{"compound": "wurtzite GaN", "space_group": "P63mc", "system": "vacancy of Ga next to a vacancy of N, charge +3, spin 3/2, about Cs symmetry, nucleus: Ga with 4 N at 1.93 to 1.94 Å, 1.93 Å from the atom with the most spin", "method": "PBEsol on HSE06 geometries", "remark": "a state with opposed spins is lower; the ground state is unsure", "⁶⁹Ga nuclear quadrupole coupling eQV_zz/h [MHz]": -6.64, "integrated spin magnetization in the atom's Voronoi volume [electrons]": 0.000}